## Ta3Ga in Pm-3n, NM calculation
r2SCAN meta-GGA results
density ρ: 14.80 g/cm3
cohesive energy (E_coh): 6.80 eV per atom
DOS(EF): 1.407 per eV per atom

## InGaHfS5 in P-3m1
r²SCAN+rVV10 results
density ρ: 4.86 g/cm3
formation energy ΔEcp relative to the most competing phases: 28 meV per atom
cohesive energy (E_coh): 4.62 eV per atom

## LiBH4 in P213
rev-vdW-DF2 results
density ρ: 0.75 g/cm3
formation energy ΔEcp relative to the most competing phases: 12 meV per atom
measured: LiBH4 (Pnma): density 660 kg/m³ (298 K)

## Lu2Ni12P7 in P-6
r2SCAN meta-GGA results
density ρ: 8.39 g/cm3
formation energy ΔEcp relative to the most competing phases: -8 meV per atom
cohesive energy (E_coh): 5.00 eV per atom
DOS(EF): 0.47 per eV per atom

## ZnZr(BO3)2 in R-3
r2SCAN meta-GGA results
density ρ: 4.59 g/cm3
formation energy ΔEcp relative to the most competing phases: 48 meV per atom
cohesive energy (E_coh): 6.38 eV per atom

## Lu4NH4 in R-3m
r²SCAN+rVV10 results
density ρ: 10.16 g/cm3
cohesive energy (E_coh): 4.56 eV per atom
DOS(EF): 0.294 per eV per atom

## Rb2Cu2TiSe4 in C222
r²SCAN+rVV10 results
density ρ: 4.86 g/cm3
formation energy ΔEcp relative to the most competing phases: -71 meV per atom
cohesive energy (E_coh): 3.97 eV per atom

## strontium zinc oxysulfide (SrZnOS) in P6_3mc
r²SCAN+rVV10 results
density ρ: 4.41 g/cm3
cohesive energy (E_coh): 4.47 eV per atom